{"formula": "TbSCl", "sg": "P21/c", "case": "temperature: 300", "xc": "r2SCAN+rVV10", "lattice thermal conductivity along c at 300 K by the Boltzmann equation in r2SCAN [W/(m K)]": 3.09}
{"formula": "SrCaLaBiO6", "sg": "P21", "case": "temperature: 300", "xc": "r2SCAN meta-GGA", "lattice thermal conductivity along c at 300 K by the Boltzmann equation in r2SCAN [W/(m K)]": 2.06}
{"formula": "ZnIn2SnO6", "sg": "Ibca", "case": "temperature: 300", "xc": "r2SCAN meta-GGA", "lattice thermal conductivity along c at 300 K by the Boltzmann equation in r2SCAN [W/(m K)]": 5.45}
{"formula": "CdGa4As4Se", "sg": "R3m", "case": "temperature: 300", "xc": "r2SCAN meta-GGA", "lattice thermal conductivity along c at 300 K by the Boltzmann equation in r2SCAN [W/(m K)]": 6.04}
{"formula": "SiTeS", "sg": "P-1", "case": "temperature: 300", "xc": "r2SCAN+rVV10", "lattice thermal conductivity along c at 300 K by the Boltzmann equation in r2SCAN [W/(m K)]": 1.17}
{"formula": "Cs2PdC2", "sg": "P-3m1", "xc": "r2SCAN meta-GGA", "lattice thermal conductivity along c at 300 K by the Boltzmann equation in r2SCAN [W/(m K)]": 11.72, "free path beyond which half of the heat is carried at 300 K by the Boltzmann equation in r2SCAN [nm]": 14.7, "mean lattice thermal conductivity with one isotope of each element at 300 K by the Boltzmann equation in r2SCAN [W/(m K)]": 4.75, "share of the heat-carrying phonons' scattering that is by four-phonon collisions at 300 K by the Boltzmann equation in r2SCAN [%]": 18.9, "lattice thermal conductivity in its best direction at 300 K by the Boltzmann equation in r2SCAN [W/(m K)]": 11.72}
{"formula": "MgZnS2", "sg": "Pna21", "case": "temperature: 300", "xc": "r2SCAN meta-GGA", "lattice thermal conductivity along c at 300 K by the Boltzmann equation in r2SCAN [W/(m K)]": 13.47}
{"formula": "SrScIO6", "sg": "P312", "case": "temperature: 300", "xc": "r2SCAN meta-GGA", "lattice thermal conductivity along c at 300 K by the Boltzmann equation in r2SCAN [W/(m K)]": 4.13}
{"formula": "Mg2GaSbO6", "sg": "R3", "case": "temperature: 300, grain: 20", "xc": "r2SCAN meta-GGA", "lattice thermal conductivity along c at 300 K by the Boltzmann equation in r2SCAN [W/(m K)]": 10.30}
{"formula": "BeAl2SiN4", "sg": "Pmn21", "case": "temperature: 300", "xc": "r2SCAN meta-GGA", "lattice thermal conductivity along c at 300 K by the Boltzmann equation in r2SCAN [W/(m K)]": 97.49}
{"formula": "Zn3Ta2O8", "sg": "C2/c", "case": "temperature: 300, grain: 1", "xc": "r2SCAN meta-GGA", "lattice thermal conductivity along c at 300 K by the Boltzmann equation in r2SCAN [W/(m K)]": 5.66}
{"formula": "CdGaPS", "sg": "Pca21", "case": "temperature: 300", "xc": "r2SCAN meta-GGA", "lattice thermal conductivity along c at 300 K by the Boltzmann equation in r2SCAN [W/(m K)]": 12.10}
{"formula": "CdZn4Te5", "sg": "I-4", "case": "temperature: 300", "xc": "r2SCAN meta-GGA", "lattice thermal conductivity along c at 300 K by the Boltzmann equation in r2SCAN [W/(m K)]": 7.52, "rise in the lattice thermal conductivity in r2SCAN at 300 K with one isotope of each element [%]": 2.17}
{"formula": "GaAl2N3", "sg": "Cmc21", "case": "temperature: 300, grain: 20", "xc": "r2SCAN meta-GGA", "lattice thermal conductivity along c at 300 K by the Boltzmann equation in r2SCAN [W/(m K)]": 116.85}
{"formula": "BaBS3", "sg": "P21/c", "case": "temperature: 300", "xc": "r2SCAN meta-GGA", "lattice thermal conductivity along c at 300 K by the Boltzmann equation in r2SCAN [W/(m K)]": 0.78}
{"formula": "ilmenite-type magnesium metagermanate", "sg": "R-3", "case": "temperature: 300", "xc": "r2SCAN meta-GGA", "lattice thermal conductivity along c at 300 K by the Boltzmann equation in r2SCAN [W/(m K)]": 14.66}
{"formula": "Mg2NbN3", "sg": "C2/c", "xc": "r2SCAN meta-GGA", "lattice thermal conductivity along c at 300 K by the Boltzmann equation in r2SCAN [W/(m K)]": 27.06}
{"formula": "SrLaMgTaO6", "sg": "P21", "case": "temperature: 300", "xc": "r2SCAN meta-GGA", "lattice thermal conductivity along c at 300 K by the Boltzmann equation in r2SCAN [W/(m K)]": 3.68}
{"formula": "CsAgZrTe3", "sg": "Cmc21", "case": "temperature: 300", "xc": "r2SCAN+rVV10", "lattice thermal conductivity along c at 300 K by the Boltzmann equation in r2SCAN [W/(m K)]": 0.75}
{"formula": "PbZrO4", "sg": "P2/c", "case": "temperature: 300, grain: 20", "xc": "r2SCAN meta-GGA", "lattice thermal conductivity along c at 300 K by the Boltzmann equation in r2SCAN [W/(m K)]": 10.24}
{"formula": "Zn4Se3S", "sg": "I-42m", "case": "temperature: 300", "xc": "r2SCAN+rVV10", "lattice thermal conductivity along c at 300 K by the Boltzmann equation in r2SCAN [W/(m K)]": 18.33}
{"formula": "SrTh2Te5", "sg": "P21/c", "case": "temperature: 300", "xc": "r2SCAN+rVV10", "lattice thermal conductivity along c at 300 K by the Boltzmann equation in r2SCAN [W/(m K)]": 0.77}
{"formula": "Cd5TeS4", "sg": "I-4m2", "xc": "r2SCAN meta-GGA", "lattice thermal conductivity along c at 300 K by the Boltzmann equation in r2SCAN [W/(m K)]": 3.09}
{"formula": "ZnBeTe2", "sg": "I-42d", "case": "temperature: 300", "xc": "r2SCAN+rVV10", "lattice thermal conductivity along c at 300 K by the Boltzmann equation in r2SCAN [W/(m K)]": 15.91}
{"formula": "InSnTe3", "sg": "R-3", "case": "temperature: 300", "xc": "r2SCAN+rVV10", "lattice thermal conductivity along c at 300 K by the Boltzmann equation in r2SCAN [W/(m K)]": 0.72}
{"formula": "Mg2Cd3Se5", "sg": "Cmc21", "case": "temperature: 300", "xc": "r2SCAN+rVV10", "lattice thermal conductivity along c at 300 K by the Boltzmann equation in r2SCAN [W/(m K)]": 3.66}
{"formula": "Cu2ZnSiTe2Se2", "sg": "P1", "case": "temperature: 300", "xc": "r2SCAN meta-GGA", "lattice thermal conductivity along c at 300 K by the Boltzmann equation in r2SCAN [W/(m K)]": 5.70}
{"formula": "Cs3NaS2", "sg": "P21/m", "case": "temperature: 300", "xc": "r2SCAN+rVV10", "lattice thermal conductivity along c at 300 K by the Boltzmann equation in r2SCAN [W/(m K)]": 0.68}
{"formula": "Sc2GeTe4", "sg": "C2/m", "case": "temperature: 300, grain: 50", "xc": "r2SCAN meta-GGA", "lattice thermal conductivity along c at 300 K by the Boltzmann equation in r2SCAN [W/(m K)]": 0.90, "share of the lattice thermal conductivity in r2SCAN at 300 K that is left in grains of 50 nm [%]": 79}
{"formula": "ErAgTe2", "sg": "P3m1", "case": "temperature: 300", "xc": "r2SCAN+rVV10", "lattice thermal conductivity along c at 300 K by the Boltzmann equation in r2SCAN [W/(m K)]": 0.63}
{"formula": "AgCuHgSiS4", "sg": "I-4", "case": "temperature: 300", "xc": "r2SCAN+rVV10", "lattice thermal conductivity along c at 300 K by the Boltzmann equation in r2SCAN [W/(m K)]": 0.42}
{"formula": "Cu2CdGeS4", "sg": "I-42m", "case": "temperature: 300", "xc": "r2SCAN meta-GGA", "lattice thermal conductivity along c at 300 K by the Boltzmann equation in r2SCAN [W/(m K)]": 4.37}